First-principles data

MoMn2C in Pnma, (121) surface by DFT-r2SCAN → work function 4.22 eV
CrCuMgSnVZn in No. 166 by DFT-r2SCAN → computed band gap 0.00 eV
Se$_{3}$Si in No. 9 by r²SCAN+rVV10 → volume 26.4 Å³/atom
In$_{2}$O$_{5}$W$_{2}$ in No. 61 by DFT-r2SCAN → net magnetic moment 0.00 μB/atom